When the reaction N2H4 → NH2* + NH2* (dissociative adsorption) on clean copper (110) surface (surface supercell of 1.08 nm²) is calculated with transition-state theory on r²SCAN+rVV10 (remark: this method missed its lab check on barriers; a structure isn't fully relaxed), the log10 of the rate constant of crossing the barrier in s⁻¹ (from the adsorbed state, 100 °C) is 3.6, the log10 of the rate constant of crossing the barrier in s⁻¹ (from the adsorbed state, 200 °C) is 5.8, the log10 of the rate constant of crossing the barrier in s⁻¹ (from the adsorbed state, 300 °C) is 7.2 and the log10 of the rate constant of crossing the barrier in s⁻¹ (from the adsorbed state, 400 °C) is 8.2.
When an adlayer of AlCl on the Al termination of Ni₂Al₃(10-11) (A = 1.21 nm²) is calculated with r²SCAN+rVV10//rev-vdW-DF2 (remark: not checked against measurements; at best metastable in rev-vdW-DF2), the mean adsorption energy per adsorbate (negative if bound) (10.8 per nm²) is -2.26 eV.
When a Ga atom (neighbours O at 1.84, 1.85 and 1.85 Å; H at 1.54 Å; nearest metal Zn at 2.90 Å; 1.54 Å from the defect) at an O vacancy with one H 2.0 Å away (charge -1; as H on metal; the missing O was bonded to 1 In and 2 Ga; the metals nearest to the vacant site are Ga at 1.5 Å, In at 1.6 Å, Ga at 2.3 Å, Ga at 3.3 Å and Zn at 3.6 Å) in In-Ga-Zn oxide (amorphous, 1:4:1 metal atomic ratio) is calculated with DFT-r2SCAN (remark: not checked against measurements; a learned potential made the glass; metals trap two of the electrons, and in HSE06 such forms are almost never as stable as charge +1; without the cell's charged background, about 0.2 eV higher per unit of positive charge; with the core hole its sign may differ), the initial-state Ga 1s binding-energy shift (relative to its element's mean in the defect-free film) is -0.15 eV and the initial-state Ga 1s binding-energy shift (relative to the same atom without the defect) is -0.16 eV.
When an O atom (neighbours Zn at 1.89 Å (which has 4 O), Zn at 1.91 Å (5 O), In at 2.10 Å (6 O); 3.59 Å from the defect) at an O vacancy with one H 3.3 Å away (charge -1; as H on metal; the missing O was bonded to 3 In and 1 Zn; the metals nearest to the vacant site are In at 1.7 Å, In at 2.1 Å, In at 2.5 Å, In at 2.7 Å and Zn at 3.7 Å) in In-Ga-Zn oxide (amorphous, 3:1:2 metal atomic ratio) is calculated with LAK ΔSCF on r²SCAN geometries (remark: not checked against measurements; a learned potential made the glass; it may ionize in a larger cell; metals trap two of the electrons, and in HSE06 such forms are almost never as stable as charge +1; without the cell's charged background, about 0.2 eV higher per unit of positive charge), the core-level O 1s binding-energy shift (relative to its element's mean in the defect-free film) is -0.84 eV.
We ran RPBE on Zn cluster with 4 atoms on Co(0001) (lowest in energy among the heaped or upright isomers) and found that its shortest Zn-Zn distance within the cluster is 2.56 Å, its shortest distance to a surface Co atom is 2.46 Å, its net Bader charge on the cluster is 0.35 e, its net Hirshfeld spin moment on the cluster is 0.0 μB and its adhesion energy against the free cluster frozen in this shape (positive if bound) is 3.49 eV.
We ran DFT-HSE06 on Sc_In in bixbyite indium oxide [Ia-3] (C2 site of the In sublattice, net charge +2) and found that its distance from Sc to O (the 2 nearest O) is 2.08 Å, its stretching force constant between Sc and O (the 2 nearest O) is 5.9 eV/Å², its distance from Sc to O (the 3rd to 4th nearest O) is 2.09 Å, its stretching force constant between Sc and O (the 3rd to 4th nearest O) is 6.2 eV/Å², its distance from Sc to O (the 5th to 6th nearest O) is 2.11 Å and its stretching force constant between Sc and O (the 5th to 6th nearest O) is 3.9 eV/Å².
We ran HSE06-D3(BJ)//r²SCAN+rVV10 with a ωB97M-V cluster correction on the etch step (*Ge)GeBr3 + HBr(g) → *GeH + GeBr4(g) (HBr breaking the last Ge-Ge back bond; once the site has reacted with 2 HBr) on Br-Ge(100) surface (2×1, 1 Br on each dimer atom) (in-plane cell area of 1.28 nm²) (remark: r2SCAN+rVV10 missed its lab check on barriers; a barrierless path may exist; a higher saddle may lie on the way; includes the strain of a crowded layer; the saddle covers only a later part of the step) and found that its activation barrier (from the adsorbed state) is 1.16 eV, its transition-state energy (relative to the separated reactants) is 0.96 eV and its overall barrier (largest rise from any state to a later one, desorption included) is 1.16 eV.
When MoO₂F₂(ads) → MoOF₂(ads) + O(ads) on Mo(110) at an Al precoverage of 14.3 nm⁻² (A = 1.12 nm²) is calculated with rev-vdW-DF2, the Mo-O distance in the transition state (breaking bond) is 3.12 Å, the magnitude of the transition state's imaginary frequency (rigid slab) is 90 cm-1, the net Bader charge on the adsorbate in the transition state is -4.00 e and the zero-point correction to the forward barrier is -0.01 eV.